Computed values

r²SCAN gives BaZrB2O6 (P21) a modulus of elasticity in shear of 79.4 GPa and an elastic modulus of 198 GPa.